{"compound": "bixbyite yttrium oxide", "system": "Al_{Y}–Zr_{Y} pair, charge 0, spin 1/2, on the Y site with 6 O at a mean 2.28 Å and the Y site with 6 O at a mean 2.28 Å, about C1 symmetry, nucleus: Y with 6 O at 2.24 to 2.39 Å, 3.84 Å from the atom with the most spin", "method": "r2SCAN on HSE06 geometries", "remark": "hardly checked against measurements for such a metal; the orbital term is left out, and may be large; the isotropic part lacks core polarization", "isotropic HFCC of ⁸⁹Y [MHz]": -15.6, "Y-89 axial HFCC b (A∥ = a_iso + 2b) [MHz]": -2.40}